formula, space group, functional, result
Sr3Ce2UN6, "C2/m, monoclinic", DFT (r2SCAN), ħω_p 0.55 eV; Fermi velocity vF (rms) 0.52 ×10⁵ m/s; product of electrical resistivity ρ and carrier mean free path λ 95.2 ×10⁻¹⁶ Ω m²; smallest principal plasma frequency 0.52 eV; ħω_p (max) 0.58 eV; ρλ along the most favorable axis 88.0 ×10⁻¹⁶ Ω m²
CrHfN, "P4/nmm, tetragonal", DFT (r2SCAN), ħω_p 3.67 eV; Fermi velocity vF (rms) 3.79 ×10⁵ m/s; product of electrical resistivity ρ and carrier mean free path λ 16.6 ×10⁻¹⁶ Ω m²; smallest principal plasma frequency 1.13 eV; ħω_p (max) 4.42 eV; ρλ along the most favorable axis 11.4 ×10⁻¹⁶ Ω m²
SrCa12Ag6, Im-3, DFT (r2SCAN), ħω_p 2.75 eV; Fermi velocity vF (rms) 3.89 ×10⁵ m/s; product of electrical resistivity ρ and carrier mean free path λ 27.1 ×10⁻¹⁶ Ω m²
IrGaAl, Pnma, DFT (r2SCAN), ħω_p 4.64 eV; Fermi velocity vF (rms) 8.68 ×10⁵ m/s; product of electrical resistivity ρ and carrier mean free path λ 20.0 ×10⁻¹⁶ Ω m²; smallest principal plasma frequency 2.85 eV; ħω_p (max) 6.73 eV; ρλ along the most favorable axis 9.62 ×10⁻¹⁶ Ω m²
EuBe2P2, P-3m1, DFT (r2SCAN), ħω_p 1.61 eV; Fermi velocity vF (rms) 2.85 ×10⁵ m/s; product of electrical resistivity ρ and carrier mean free path λ 63.6 ×10⁻¹⁶ Ω m²; smallest principal plasma frequency 0.86 eV; ħω_p (max) 1.87 eV; ρλ along the most favorable axis 49.6 ×10⁻¹⁶ Ω m²
Pt12Ga3Ge, "P4/mmm, tetragonal", DFT (r2SCAN), ħω_p 3.01 eV; Fermi velocity vF (rms) 3.14 ×10⁵ m/s; product of electrical resistivity ρ and carrier mean free path λ 18.4 ×10⁻¹⁶ Ω m²; smallest principal plasma frequency 2.89 eV; ħω_p (max) 3.07 eV; ρλ along the most favorable axis 17.0 ×10⁻¹⁶ Ω m²
AlCr2Te4, "Fd-3m, cubic", r2SCAN+rVV10, ħω_p 2.07 eV; Fermi velocity vF (rms) 3.69 ×10⁵ m/s; product of electrical resistivity ρ and carrier mean free path λ 46.3 ×10⁻¹⁶ Ω m²; degree of spin polarization of the current 72 %
HfAl2, "I4_1/amd, tetragonal", DFT (r2SCAN), ħω_p 3.72 eV; Fermi velocity vF (rms) 6.39 ×10⁵ m/s; product of electrical resistivity ρ and carrier mean free path λ 24.2 ×10⁻¹⁶ Ω m²; smallest principal plasma frequency 3.12 eV; ħω_p (max) 3.98 eV; ρλ along the most favorable axis 20.5 ×10⁻¹⁶ Ω m²
ThInH, "Cmcm, orthorhombic", DFT (r2SCAN), ħω_p 2.74 eV; Fermi velocity vF (rms) 4.32 ×10⁵ m/s; product of electrical resistivity ρ and carrier mean free path λ 30.5 ×10⁻¹⁶ Ω m²; smallest principal plasma frequency 2.31 eV; ħω_p (max) 3.31 eV; ρλ along the most favorable axis 22.7 ×10⁻¹⁶ Ω m²
Y6Rh5Ag, "Immm, orthorhombic", DFT (r2SCAN), ħω_p 4.34 eV; Fermi velocity vF (rms) 5.41 ×10⁵ m/s; product of electrical resistivity ρ and carrier mean free path λ 15.4 ×10⁻¹⁶ Ω m²; smallest principal plasma frequency 3.70 eV; ħω_p (max) 4.74 eV; ρλ along the most favorable axis 13.5 ×10⁻¹⁶ Ω m²
Ti4GaGe7, I-4m2, DFT (r2SCAN), ħω_p 2.41 eV; Fermi velocity vF (rms) 4.13 ×10⁵ m/s; product of electrical resistivity ρ and carrier mean free path λ 36.2 ×10⁻¹⁶ Ω m²; smallest principal plasma frequency 1.53 eV; ħω_p (max) 2.74 eV; ρλ along the most favorable axis 28.0 ×10⁻¹⁶ Ω m²
ScAgBi2, "P4/nmm, tetragonal", r2SCAN+rVV10, ħω_p 4.64 eV; Fermi velocity vF (rms) 8.41 ×10⁵ m/s; product of electrical resistivity ρ and carrier mean free path λ 21.4 ×10⁻¹⁶ Ω m²; smallest principal plasma frequency 3.25 eV; ħω_p (max) 5.20 eV; ρλ along the most favorable axis 18.0 ×10⁻¹⁶ Ω m²